| Crystal | Symmetry | Functional | Computed smallest direct gap [eV] |
|---|---|---|---|
| CuMgP | #129 | revPBE0 | 1.988 |
| Al3AsIn3P5 | #156 | HSE12 | 1.910 |
| HfI6Na2 | #148 | GW (G0W0 from PBEsol) | 3.853 |
| AsGa4P2Sb | #111 | TASK | 1.170 |